Formula & Space group & Case & Functional & Remark & Result \\
\hline
Ni2Cu & C2/c & (110) surface, 10.7 Å film & HSE06 & doubtful: the cells may be in different spin or electronic states, so their differences needn't come from the stated change & density of electronic states g(E) within roughly 0.2 eV on either side of the Fermi level 0.223 states/eV per atom; spin polarization P close to the Fermi level -7.65 %; maximum spin magnetic moment on a single atom 1.016 μB \\
Heusler NbNi$_{2}$Sn & - & - & HSE06 & - & density of electronic states g(E) within roughly 0.2 eV on either side of the Fermi level 0.347 states/eV per atom; average band velocity magnitude at E$_{F}$ 6.152 10⁵ m/s \\
tetragonal Ir-Zn-Ga compound Ir$_{2}$ZnGa & P4/mmm, #123 & - & r2SCAN & - & density of electronic states g(E) within roughly 0.2 eV on either side of the Fermi level 0.199 states/eV per atom; average band velocity magnitude at E$_{F}$ 10.80 10⁵ m/s \\
monoclinic zirconium titanium carbide (Zr$_{2}$TiC$_{2}$) & C2/m, #12 & (010) face, 7.0 Å film & HSE06 & - & density of electronic states g(E) within roughly 0.2 eV on either side of the Fermi level 0.371 states/eV per atom \\
orthorhombic lanthanum indium germanide (La$_{2}$InGe) & Amm2, #38 & (010) face, 13.9 Å film & r2SCAN & - & density of electronic states g(E) within roughly 0.2 eV on either side of the Fermi level 0.974 states/eV per atom \\
tetragonal silver copper indium sulfide (Ag$_{2}$CuInS$_{4}$) & I$\bar{4}$, #82 & (100) face, 14.0 Å film & HSEsol & - & density of electronic states g(E) within roughly 0.2 eV on either side of the Fermi level 0.395 states/eV per atom \\
orthorhombic lanthanum boride (La$_{3}$B$_{4}$) & Immm, #71 & - & r2SCAN & - & density of electronic states g(E) within roughly 0.2 eV on either side of the Fermi level 0.663 states/eV per atom \\
orthorhombic yttrium indium nitride (Y$_{2}$InN) & Cmcm, #63 & (001) face, 12.0 Å film & PBEsol & - & density of electronic states g(E) within roughly 0.2 eV on either side of the Fermi level 0.620 states/eV per atom \\
Y-Zr-Zn compound YZrZn$_{2}$ & - & slab model of the (110) surface, about 7 Å thick (on the ordered crystal's own axes) & HSEsol & - & density of electronic states g(E) within roughly 0.2 eV on either side of the Fermi level 0.855 states/eV per atom \\
monoclinic Ba-Cu-Sn compound BaCuSn & C2/m, #12 & - & optPBE-vdW & - & density of electronic states g(E) within roughly 0.2 eV on either side of the Fermi level 0.635 states/eV per atom \\
cubic cobalt selenide (CoSe$_{2}$) & Fd$\bar{3}$m, #227 & (001) face, 4.8 Å film & r2SCAN & - & density of electronic states g(E) within roughly 0.2 eV on either side of the Fermi level 0.698 states/eV per atom \\
tetragonal zirconium tantalum nitride (Zr$_{4}$TaN$_{4}$) & I4/m, #87 & - & rev-vdW-DF2 & - & density of electronic states g(E) within roughly 0.2 eV on either side of the Fermi level 0.320 states/eV per atom \\
trigonal C1 N1 Nb1 Ta1 & P3m1, #156 & (11$\bar{2}$0) face, 8.9 Å film & rev-vdW-DF2 & - & density of electronic states g(E) within roughly 0.2 eV on either side of the Fermi level 0.546 states/eV per atom \\
tetragonal Ir-Co-Pt compound Ir$_{2}$CoPt & P4mm, #99 & - & vdW-DF2 & - & density of electronic states g(E) within roughly 0.2 eV on either side of the Fermi level 1.131 states/eV per atom; average band velocity magnitude at E$_{F}$ 3.907 10⁵ m/s; spin polarization P close to the Fermi level -14.97 %; maximum spin magnetic moment on a single atom 1.202 μB \\
orthorhombic Pt-Ag compound PtAg & Pmmn, #59 & - & rMS-RPBEl & - & density of electronic states g(E) within roughly 0.2 eV on either side of the Fermi level 0.459 states/eV per atom; average band velocity magnitude at E$_{F}$ 7.073 10⁵ m/s \\
tetragonal Sc-Ti-Zn compound Sc$_{2}$TiZn$_{3}$ & P4/mmm, #123 & - & GAM & - & density of electronic states g(E) within roughly 0.2 eV on either side of the Fermi level 0.964 states/eV per atom \\